a polar o-phase (Pca21) Hf<sub>0.5</sub>Zr<sub>0.5</sub>O<sub>2</sub> (101) film with 8 layers of metal ions and vacuum on both sides (polarization along c, alternating Hf/Zr cation planes, 37 Å² surface cell with 1 O added per face in a peroxo configuration) was studied in PBEsol on r2SCAN+rVV10 geometries (remark: not checked against measurements), where its bulk energy difference ΔE, parent phase minus monoclinic (P21/c) phase equals 55.2 meV per cation.